r²SCAN+U run on monoclinic BaCuF6Fe (No. 14) finished: crystallographic density D_x = 4.89 g/cm^3, decomposition energy (negative if stable) = 65 meV atom⁻¹, density of states at the Fermi level = 0.20 per eV per atom